Calculated properties

Nb4Rh (Fmmm) | DFT (r2SCAN) | perceptual lightness L*: 82 | CIE 1976 a* coordinate: 3 | CIELAB b*: 4 | CIELAB chroma C*: 5
hexagonal La₅AuSn₃ (P6₃/mcm) | DFT (r2SCAN) | net spin moment with SOC: 1.66 μB per formula unit
monoclinic Fr₂Na₂IrO₄ (C2/m) | DFT (r2SCAN) | electron effective mass for density of states calculations: 19 mₑ | effective density of states for electrons at T = 300 K: 2.1e+21 cm⁻³ | spacing of the two lowest conduction bands in the spin channel of the CBM: 0.05 eV | effective mass of a hole (m*h): 26 mₑ | hole DOS effective mass: 9.6 mₑ | effective density of states for holes at T = 300 K: 7.5e+20 cm⁻³
tetragonal La₂Pt₃AuAl₄ (P-4m2) | DFT (r2SCAN) | 11 component of the elastic stiffness tensor in Voigt notation: 162 GPa | 12 component of the elastic stiffness tensor in Voigt notation: 79.9 GPa | 13 component of the elastic stiffness tensor in Voigt notation: 110 GPa | 33 component of the elastic stiffness tensor in Voigt notation: 157 GPa | 44 component of the elastic stiffness tensor in Voigt notation: 38.9 GPa | 66 component of the elastic stiffness tensor in Voigt notation: 6.0 GPa
orthorhombic Cs₂InSb (Amm2) | hybrid DFT (HSE06) | computed lowest direct bandgap: 0.59 eV | computed band gap in the presence of spin-orbit coupling: 0.49 eV | computed direct gap Eg,dir with spin-orbit coupling included: 0.49 eV
rhombohedral Mg₂Al₃Sn (R-3m) | DFT (r2SCAN) | enthalpy of formation: 0.07 eV atom⁻¹
orthorhombic Ba₅Si₆ (Cmmm) | DFT (r2SCAN) | N_5d(EF) of Ba in states/(eV·Ba atom): 0.59 | N_3p(EF) of Si in states/(eV·Si atom): 0.23
cubic CaPdAuSn (F-43m) | DFT (r2SCAN) | σ_abs/V for a small spherical nanoparticle in water at λ = 400–700 nm: 30 μm²/μm³ | σ_abs/V for a small spherical nanoparticle in water at λ = 700–1350 nm: 4.2 μm²/μm³
monoclinic TaTe₃ (P2₁/m) | r2SCAN+rVV10 | free-carrier plasma frequency: 3.32 eV | rms band velocity at the Fermi level: 6.80 ×10⁵ m/s | ρλ: 32.5 ×10⁻¹⁶ Ω m² | ωp,min: 0.70 eV | largest principal value of ωp: 5.26 eV | product of bulk resistivity and mean free path (ρ0λ) along the optimal axis: 14.2 ×10⁻¹⁶ Ω m²
monoclinic Be₂MnI₈ (C2/m) | r2SCAN+U+rVV10 | nearest-neighbour bond length d(Be–I): 2.37 Å | nearest-neighbour bond length d(Mn–I): 2.77 Å
tetragonal ScZn₂Al (P4/mmm) | DFT (r2SCAN) | reflectivity for light of wavelength 450 nm: 49 % | reflectivity for light of wavelength 550 nm: 54 % | reflectivity for light of wavelength 633 nm: 53 % | reflectivity for light of wavelength 650 nm: 53 %
orthorhombic TlSc₂F₇ (Cmmm) | DFT (r2SCAN) | computed direct gap Eg,dir with spin-orbit coupling included: 5.22 eV
hexagonal Ca₃AgIn₃Si₂ (P-62m) | DFT (r2SCAN) | reflectivity for light of wavelength 450 nm: 55 % | reflectivity for light of wavelength 550 nm: 63 % | reflectivity for light of wavelength 633 nm: 57 % | reflectivity for light of wavelength 650 nm: 54 %
tetragonal Mg₂ZrS₄ (P4₁22) | DFT (r2SCAN) | mean Bader charge on magnesium atoms: 1.70 e | mean Bader charge on zirconium atoms: 2.26 e | mean Bader charge on sulfur atoms: -1.41 e
tetragonal Sc₅Co₄Ag (P4/mmm) | DFT (r2SCAN) | 11 component of the elastic stiffness tensor in Voigt notation: 180 GPa | 12 component of the elastic stiffness tensor in Voigt notation: 48.1 GPa | 13 component of the elastic stiffness tensor in Voigt notation: 58.1 GPa | 33 component of the elastic stiffness tensor in Voigt notation: 163 GPa | 44 component of the elastic stiffness tensor in Voigt notation: 54.5 GPa | 66 component of the elastic stiffness tensor in Voigt notation: 54.8 GPa
tetragonal NbZnGa (P4/nmm) | DFT (r2SCAN) | Zn NQCC (absolute value): 7.73 MHz | highest zero-field quadrupole resonance frequency of the Zn nuclei: 2.32 MHz | electric field gradient Vzz at Ga: 2.92 ×10²¹ V/m² | asymmetry parameter of the electric field gradient at Ga: 0.00 | Ga NQCC (absolute value): 12.1 MHz | highest zero-field quadrupole resonance frequency of the Ga nuclei: 6.04 MHz
monoclinic Rh₂Zn₃Ga₂ (C2/m) | DFT (r2SCAN) | mean Bader charge on rhodium atoms: -0.76 e | mean Bader charge on zinc atoms: 0.27 e | mean Bader charge on gallium atoms: 0.36 e
orthorhombic Pr₄O₄Se₃ (Amm2) | DFT (r2SCAN) | electron effective mass along a: 0.098 mₑ | me* along b: 1.8 mₑ | electron effective mass along c: 3.4 mₑ
hexagonal Co₇Rh (P-6m2) | DFT (r2SCAN) | ε2 at 0.5 eV excluding the intraband (Drude) term: 45 | ε2 at 0.75 eV excluding the intraband (Drude) term: 28 | ε2 at 1 eV excluding the intraband (Drude) term: 27 | ε2 at 1.25 eV excluding the intraband (Drude) term: 44 | ε2 at 1.5 eV excluding the intraband (Drude) term: 48 | ε2 at 2 eV excluding the intraband (Drude) term: 36
Sr2ScCrO6 (C2/m) | r2SCAN+U | Curie point temperature: 59 K | mean-field critical temperature: 76 K | TCW: 76 K | magnon bandwidth: 64 meV | spin-wave stiffness coefficient: 190 meV Å² | exchange stiffness constant: 0.63 pJ/m
AgSeS2O8 (C2/m) | r2SCAN+rVV10 | shear modulus G: 15.3 GPa | Young's modulus: 39.9 GPa | Poisson coefficient: 0.30 | calculated density: 3.90 g/cm3 | bulk modulus: 25.5 GPa | universal anisotropy index A^U: 4.8
SrGaSn (P-6m2) | DFT (r2SCAN) | gallium 4s occupation number per atom: 1.2 | centroid of the occupied Ga 4s PDOS (EF = 0): -7.26 eV | gallium 4p occupation number per atom: 2.6 | centroid of the occupied Ga 4p PDOS (EF = 0): -3.01 eV | tin 5s occupation number per atom: 1.3 | centroid of the occupied Sn 5s PDOS (EF = 0): -8.28 eV
Rb3NbTe2Se2 (Fmm2) | r2SCAN+rVV10 shifted to the HSE06 gap | computed absorption onset energy minus bandgap: 0.03 eV | direct absorption onset at α = 10 μm⁻¹: 2.56 eV | direct-transition absorption coefficient α(589 nm): 0.00 per μm | theoretical maximum power conversion efficiency of a 0.5 μm thick solar cell from direct absorption: 19.1 %
rhombohedral KLi₂YI₆ (R3) | r2SCAN+rVV10 | average volume per atom: 36.8 Å³ per atom